crystal; case; functional; remark; Bader charge of Xe [e]; largest displacement of an atom of the glass [Å]; strain energy of the glass [eV]
hydrogenated amorphous silicon carbon nitride (SiCN:H) with 21 at.% H (model composition Si₄₆N₃₂C₂₆H₂₈); one Xe atom, at one cell's bottleneck, in a ring of 11 Si, 4 C and 7 N atoms, centred 1.66 Å from the nearest atom of the undisturbed glass, closest contact Xe to H 2.37 Å, at the transition state; r2SCAN+rVV10; "the glass is a bond-switching model; counted from a lower form of the glass"; 0.04; 1.73; 1.35
amorphous SiO2 of ordinary density, built by bond switching; one Xe atom, at one cell's lowest site, centred 3.67 Å from the nearest atom of the undisturbed glass, closest contact Xe to O 3.69 Å, at rest; r2SCAN+rVV10; the glass is a bond-switching model; 0.03; 0.04; 0.00